Computed values

1. bare silicon (111) in the adatom and rest-atom (2×2) reconstruction, surface Si atom (bonded to 3 Si, and to Cl of the adsorbate; 0.2 Å above the adsorbate-free surface's top heavy atom) beside reacted HCl (split into Cl (on Si) and H (on Si)), areal coverage of 0.65 per square nanometer: r²SCAN ΔSCF on r²SCAN+rVV10 geometries (remark: the real surface's full reconstruction is left out; other products may be lower) Si 2p3/2 core-level binding energy (CLBE, from the surface's pre-adsorption vacuum level, aligned to one measured peak) 105.10 eV, ΔBE(Si 2p3/2) vs. the substrate peak 1.02 eV, ΔBE_initial(Si 2p3/2) vs. substrate peak 1.03 eV, final-state (screening) contribution to the Si 2p3/2 binding energy shift from the substrate line -0.01 eV
2. fluorinated w-ZnO(10-10), 11.9 F nm⁻², C atom (in C5H7O2; bonded to O and 2 C; one of 2 alike) of reacted acetylacetone (enol) (split into C5H7O2 (on Zn) and H (on O)), areal coverage of 0.75 per square nanometer: r²SCAN on r²SCAN+rVV10 geometries (remark: the surface is metastable, as it has a lower form; other products may be lower) C Bader charge (ground state) 0.71 e, Bader charge on C in the core-hole state, including the charge of the hole -0.42 e, Bader electron gain ΔN of the adsorbate in response to core ionization (overestimates the transferred charge) 0.24, initial-state C 1s CLS range over like atoms (max − min) 0.14 eV
3. a shorted capacitor of tetragonal (P4mm) PbZr0.5Ti0.5O3 (001) between Ag(001) electrodes, 16 cation planes thick, ending in (Zr,Ti)O2 below and PbO above, ordered alloy, fcc Ag strained to fit the film, single domain, polarized away from the top interface: r²SCAN+rVV10 (remark: not checked against measurements) mean out-of-plane polar cation–anion displacement δz in the bulk crystal 0.42 Å
4. amorphous 3:1:1 indium-gallium-zinc oxide, Ga atom (bonded to 4 O; 3.56 Å from the defect) at an O vacancy holding one H (charge -1; as H on metal; the missing O was bonded to 4 In; nearest metals In at 2.2 Å, In at 2.3 Å, In at 2.5 Å, In at 2.6 Å and Ga at 3.5 Å): r2SCAN (remark: such values missed their lab check; a learned potential made the glass; it may ionize in a larger cell; metals trap two of the electrons, and in HSE06 such forms are almost never as stable as charge +1; the sign means little, as η is near 1) ⁷¹Ga quadrupole coupling constant (C_Q) 24.9 MHz, η (EFG) 0.94
5. m-phase Hf0.5Zr0.5O2 (P21/c) containing magnesium at 6.25% and niobium at 12.5% of all cations, fully relaxed Hf13Zr13Nb4Mg2O64 supercell, one special quasi-random structure: PBEsol mean static dielectric constant at fixed strain 20.8, lowest eigenvalue of the clamped static dielectric tensor 17.0, middle eigenvalue of the static dielectric tensor at fixed strain 21.4, largest eigenvalue of the static dielectric tensor at fixed strain 23.8
6. gas-phase ion-pair formation e⁻ + SiMe3(NMe2) → SiMe3⁻ + NMe2⁺ (rearranged) + e⁻: r²SCAN-D4//ωB97X-D3(BJ) (remark: not checked against measurements) minimum energy thermochemically required for the reaction at 0 K 9.00 eV
7. gas-phase proton-transfer reaction HfI4 + PH3 → Hf(PH2)I3 + HI: CCSD(T)//ωB97X-D3(BJ) (remark: the same calculation in ωB97M-V missed its lab check on transition metals' reaction enthalpies) ΔH_rxn at 298 K 133.5 kJ/mol
8. Ru(C6H6)(tmm) adsorbed on Ru(0001) precovered with 10.1 O per nm², 1.59 nm² cell, tmm: trimethylenemethane: r²SCAN+rVV10//rev-vdW-DF2 (remark: the same calculation in rev-vdW-DF2 missed its lab check on clean surfaces) binding energy to the surface (negative if bound) -1.38 eV, weakening of adsorption relative to the clean surface (positive if weaker) 0.71 eV
9. cleavage of the Ta–O bond by aqueous F⁻ in the TaO(OH)2-OTaO(OH)2 cluster model of Ta2O5, 2 extra explicit H2O, [etchant] = 1 M, incoming ligand coordinates to the metal first: ωB97M-V/C-PCM//B3LYP-D4 (remark: this method missed its lab check; rough, as its top isn't a saddle; the metal has fewer neighbors than in many solids, so may react far more easily than its film; the metal may hold too few waters; ωB97M-V's barriers on metals are below measured ones; forms with a further bridge, which can be much lower, were left out) ΔG‡(25 °C, largest rise from reactants or any earlier minimum) 56.2 kJ/mol, base-10 logarithm of the per-bond Eyring rate in s⁻¹ at 25 °C and an etchant concentration of 1 mol L⁻¹ 2.9
10. 4H-carborundum, Mn dopant on a C site, 4H polytype, quasi-cubic (k) C site, charge +1, 2 unpaired electrons, Mn relaxed off the site, like an interstitial beside a vacancy: HSE06 (remark: from a small supercell, whose images affect the defect strongly) 4th shortest Mn···Si contact distance among Si atoms adjacent to Mn or to its initial position 2.71 Å, stretching constant k(Mn–Si) for the 4th nearest Si among atoms neighboring Mn or its starting site -0.3 eV/Å²
11. amorphous 1:3:2 indium-gallium-zinc oxide, O atom (neighbours Ga at 1.87 Å (which has 4 O), Ga at 1.88 Å (4 O), In at 2.16 Å (5 O); 2.72 Å from the defect) at an O vacancy (charge +2; the missing O was bonded to 2 In and 1 Ga; nearest metals In at 2.2 Å, Ga at 2.8 Å, In at 3.0 Å, Zn at 3.2 Å and Ga at 3.3 Å): r2SCAN (remark: such values missed their lab check; a learned potential made the glass) ¹⁷O quadrupolar coupling constant C_Q 6.62 MHz, η (EFG) 0.17
12. amorphous In-Zn oxide (In:Zn = 1:2), O atom (bonded to 1 In and 3 Zn; 3.14 Å from the defect) at an O vacancy (charge 0; the missing O was bonded to 4 Zn; nearest metals Zn at 1.6 Å, Zn at 1.7 Å, Zn at 1.8 Å, Zn at 2.4 Å and Zn at 3.4 Å): LAK on r²SCAN geometries (remark: such values missed their lab check; a learned potential made the glass) ¹⁷O quadrupolar coupling constant C_Q -1.47 MHz
13. initially bare Ge(100), with buckled dimers (p(2×2)), then modified (added Cl: 6.3 per nm²), recoil ejection of Cl from the surface, kick along the outward normal to the Cl atom, which has 1 Cl-Ge bond to the surface and is outermost, 1.28 nm² cell at 0 K: RPBE on r²SCAN geometries (remark: the same calculation in r2SCAN missed its lab check on differences between elements' cohesive energies) energy cost of removing a neutral chlorine atom with all atomic positions fixed 3.24 eV
14. rhombohedral Bi2Se3 [R-3m], Co_Bi: r²SCAN+rVV10 (remark: this charge state isn't settled) Co–Se nearest-neighbour bond length for charge 0 2.45 Å, displacement of Co from the lattice site in charge state 0 0.34 Å
15. alpha-GeTe [R3m], O on Te's site: HSE06 (remark: a charge may not be stable; this method missed its lab check) minimum stable charge q_min -4 e
16. (0001) surface of AlN with three fluorine atoms for every four outermost aluminum atoms, surface Al atom (bonded to 3 N; 2.1 Å below the adsorbate-free surface's top heavy atom) beside intact adsorbed GaMe3, areal coverage of 1.00 per square nanometer: PBEsol ΔSCF on r²SCAN+rVV10 geometries (remark: its lab check passed, but had no case like this; the slab has an unscreened polarization field; the slab's own field lowers the top's lines by roughly 0.55 eV against the substrate's; its calibration, in a metal, may not carry over; at best metastable, as a reacted form is lower; a bond of the surface opens) Al 2p3/2 core-level binding energy (CLBE, from the surface's pre-adsorption vacuum level, aligned to one measured peak) 80.59 eV
17. m-ZrO2, La_Zr, μ_tot(q = +1) = 2 μB, μ_tot(q = 0) = 1 μB: HISS (remark: the same atoms are lower as another defect; from an extrapolated curve; such values missed their lab check) structural relaxation energy of the q = +1 state from the atomic positions of the q = 0 state 1.29 eV, Huang-Rhys parameter for charge state +1, from the relaxed geometry of charge state 0 30
18. aqueous-phase [Mn(C6H5O7)(H2O)3], octahedral, quintet, ligand bound by 1 alcohol O and 2 carboxyl O, protonated at carboxyl O; ligand, in any protonation state: citrate: B3LYP-D4/C-PCM with 12 explicit outer waters average manganese–alcohol O bond length 1.873 Å, mean coordination bond length ⟨Mn–O(carboxyl)⟩ 2.065 Å, average Mn–O distance to the coordinated water molecules 2.065 Å, number of solute–H···OH₂ hydrogen bonds to the outer waters 6, number of solute–outer water hydrogen bonds with the solute as acceptor 6
19. diamond (C), Cd_C, charge 0, spin 1, about C3v symmetry, nucleus: C with 3 C at 1.48 to 1.50 Å and 1 Cd at 1.92 Å, with the most spin, mean of 3 alike: DD-PBE0 on HSE06 geometries ¹³C Fermi contact term a 24.3 MHz, axial component b of the carbon-13 hyperfine tensor (A∥ = a + 2b) 23.7 MHz, spin density integrated over the atom's Voronoi cell 0.383 electrons
20. second transition state in the aqueous cleavage of the Si-Si bond of Si(OH)-Si at a corner of a ten-atom cage cut from silicon and capped with H, as on a (111) face (a cluster model of silicon) by water (helped by NH3), 3 further explicit waters, etchant at 1 mol/L, direct path with no adduct; at this point: H transfer: ωB97M-V/SMD//B3LYP-D4 IAO net charge q(Si) of the central atom 1.08 e, IAO charge on the leaving Si -0.10 e
21. surface reaction HI(ads) → H(ads) + I(ads) on tetragonal WSi2(112) (Si-terminated, O precoverage 14.5 nm⁻²), 1.24 nm² surface supercell: rev-vdW-DF2 (remark: this method missed its lab check on clean surfaces' barriers; the surface itself rearranges; the layer rearranges into a lower form than its reference; the layer has a lower arrangement that the search missed; the barrier may be too high, as the path starts above the reactants' lowest state; the layer rearranges into a higher form than its reference, and a lower one may exist; may include a further rebuilding of the surface) reverse activation barrier from the separately adsorbed products 2.71 eV
22. initially pristine NbN (100), with 10.3 N per nm² replaced by O, surface unit cell of 0.78 nm²: rev-vdW-DF2//r²SCAN+rVV10 (remark: a rebuilt layer, which a real surface needn't reach) vacuum level relative to the Fermi level 4.32 eV, modification-induced work function change, ΔΦ 0.76 eV
23. MoF5* → MoF4* + F* on Mo-precovered, Si-terminated tetragonal MoSi2(112) (19.4 Mo/nm²), 1.24 nm² surface supercell: harmonic transition-state theory on rev-vdW-DF2 (remark: this method missed its lab check on clean surfaces' barriers; the surface itself rearranges; the barrier may be far too high, as the top wasn't joined to the reactant; no saddle, as the path falls straight to the products; may be too fast, as any rise to the separated fragments isn't counted; further bonds break past the saddle) log10 γ at 300 °C, γ = reaction probability per gas-surface collision 0.0
24. Zr at an W site in a-WSi2, avg. over sites: r2SCAN (remark: not checked against measurements; a learned potential made the glass; other atoms move most in some hops; only 2 sites gave a value; sites were chosen for an easy hop of the host's atom) jump barrier into an adjacent tungsten vacancy 0.50 eV, vacancy-mechanism activation energy referenced to W self-diffusion, ΔEm − Eb with Eb positive for attraction -2.13 eV
25. TiCl* → Ti* + Cl* on Al3Ti(110), Al termination, C precoverage 10.7 nm⁻², 1.4 nm² surface supercell: RPBE//rev-vdW-DF2 (remark: the layer has a lower arrangement that the search missed; the surface itself rearranges; may include a further rebuilding of the surface) change in transition-state energy from the clean surface, with both energies relative to the gas -2.87 eV
26. substitutional Nb at the Si site 1.4 Å below the Si-terminated (011) surface of MnP-type RhSi, lattice parameters b < a < c: BEEF-vdW on rescaled rev-vdW-DF2 geometries (remark: the same calculation in rev-vdW-DF2 missed its lab check on pure metals; a whole plane shifted sideways, so it may depend on the slab's size; reference state: a whole plane shifted sideways, so it may depend on the slab's size) segregation energy relative to the equivalent site 4.2 Å below the surface (negative if this site is favored) -0.18 eV
27. gas-phase oxidative addition of CH3OH to CuI to form CuH(CH3O)I: r²SCAN-D4//ωB97X-D3(BJ) (remark: the same calculation in ωB97M-V missed its lab check on transition metals' reaction enthalpies; a species has a lower, rearranged form; a species is a high-lying triplet, not what would really form) ΔH_rxn at 298 K 114.0 kJ/mol
28. clean rutile SnO2(110) surface, etch step *SnF + HF(g) → *SnF-F + H (on 1 O) (HF splitting its H-F bond; once the site has reacted with 1 HF), 1.29 nm² supercell: rev-vdW-DF2//r²SCAN+rVV10 (remark: not checked against measurements; a barrierless path may exist; a higher saddle may lie on the way; sensitive to the slab's thickness) energy barrier from the adsorbed reactants to the transition state 0.77 eV, transition-state energy relative to the separated reactants -0.23 eV, Ea (reverse) 0.21 eV
29. a bilayer of HfSSe (Se-Hf-S from the bottom) on HfSe2 in AbC AbC stacking, sites lettered from the bottom, anions in capitals, strained to a common lattice: LDA (remark: not checked against measurements; rough, as the gap is nearly or fully closed) calculated energy band gap 0.14 eV
30. Ir(111) surface with a 1/4 ML (2×2) oxygen overlayer in fcc hollow sites, surface Ir atom (bonded to 9 Ir, and to C of the adsorbate; 1.2 Å below the adsorbate-free surface's top heavy atom; one of 2 alike) beside intact adsorbed C2H2, areal coverage of 0.98 per square nanometer: r²SCAN on r²SCAN+rVV10 geometries (remark: a bond of the surface opens) Ir Bader charge (ground state) 0.06 e, Bader charge on Ir in the core-hole state, including the charge of the hole -0.11 e, initial-state Ir 4f7/2 CLS range over like atoms (max − min) 0.23 eV
31. (101) surface of α-cristobalite SiO2 with 4.9 Q³ silanols per nm², reaction O-Ta(NMe2)3(OH)* + H2O → O-Ta(NMe2)2(OH)2* + HNMe2 (co-reactant's ligand exchange; following O-H* + Ta(NMe2)5 → O-Ta(NMe2)4* + HNMe2 and then O-Ta(NMe2)4* + H2O → O-Ta(NMe2)3(OH)* + HNMe2; the grafted Ta is bonded to one O of the surface), 1.63 nm² surface cell: r²SCAN+rVV10 (remark: this method missed its lab check on barriers) Ea (from the adsorbed state) 0.50 eV, transition-state energy relative to the separated reactants -0.60 eV, reverse activation barrier Ea,r with respect to the adsorbed products 1.08 eV, overall Ea (max. rise from any state to a later state, incl. desorption) 1.08 eV
32. Nb_4 cluster supported on a MoTe2 monolayer, lowest-lying isomer found, unreacted with the support: rev-vdW-DF2 (remark: the same calculation in r2SCAN+rVV10 missed its lab check; rests on an intact structure that is metastable against reacting with the surface) average adatom–adatom binding energy per atom of the cluster, isolated-adatom reference (positive = attractive) 2.19 eV, energy to split into supported clusters of 2 and 2 atoms 4.07 eV